The band of the torsion of OH bonded to Si (one mode per cell) at the reacting site before the step O-HfI3* + H → O-HfI2* + HI (earlier: HfI4 binds at O-H and loses I as HI) on OH-terminated α-cristobalite SiO$_2$(101) with 4.9 single Si-OH groups per nm² (A$_{cell}$ = 1.6 nm²) was studied in rev-vdW-DF2 (remark: not checked against measurements), where its infrared intensity (per cell, field normal to the surface) equals 0.0 km/mol.